Computed values

We ran r2SCAN+SOC on Ga substituting for Si in Hf3Ni4Ge2Si2 (C2/m) (1 in 6) and found that its density of states within about 0.4 eV of the Fermi level is 0.360 states/eV per atom.
When the (001) facet of monoclinic strontium metavanadate (SrV<sub>2</sub>O<sub>6</sub>) (No. 15) (8.4 Å slab) is calculated with vdW-DF2, the ionization potential is 6.97 eV.
When hexagonal Pt<sub>5</sub>Al(10-10) surface (No. 189) (16.6 Å slab) is calculated with HSE12 (remark: doubtful: it includes the strain energy of another functional's geometry), the surface energy is 1.94 J/m².
We ran r²SCAN on Sn-site Al (site 2 of 3) in orthorhombic La<sub>2</sub>PdCu<sub>3</sub>Sn<sub>4</sub> (No. 21) (1 in every 12 substituted) and found that its density of states within about 0.4 eV of the Fermi level is 0.423 states/eV per atom.